Computed values

Formula; System; Method; d_min(Hf_ads-Cu_surf) [Å]; d_min(O_ads-Cu_surf) [Å]; Maximum change in Hf–O bond length upon adsorption [Å]; Maximum change in C–O bond length upon adsorption [Å]; Maximum change in C–H bond length upon adsorption [Å]
Hf(OtBu)4 adsorbed on bare Cu(111); coverage 0.67 per nm², intact; r2SCAN+rVV10; 2.94; 2.05; 0.191; 0.036; 0.012